DFT results

At the DFT (PBEsol) level, the (100) facet of Co₂NiSi₆ (#139) (3.8 Å film) shows an E_vac − EF of 4.81 eV. According to DFT (PBEsol), Ta₂WVP₄ (#156) has an average DOS within approximately ±0.4 eV of the Fermi level of 0.315 states/eV per atom.